Computed values

ordered ZnSe0.5Te0.5 (space group Pmmn) was studied in rSCAN, where its electronic density of states near the Fermi level (within about 0.2 eV) equals 0.250 states/eV per atom.
ordered GaTe0.375Se0.625 (space group P3m1) was studied in rev-vdW-DF2, where its volume per atom equals 27.1 Å^3/atom.
HgCdCu4Cl8 (space group Amm2) (constrained to the Cu4CdHgBr8 lattice) was studied in r²SCAN+D3(BJ), where its calculated bandgap energy equals 0.54 eV.
Al4S4BrClI2 (space group P1) was studied in HSE06+D3 (remark: doubtful), where its CBM effective mass equals 0.55 mₑ.